First-principles data

Compound  Functional  Energy of the quartet relative to the doublet [kJ/mol]
gaseous Ru(NH2)F4  r2SCAN-D4//ωB97X-D3(BJ)  2.7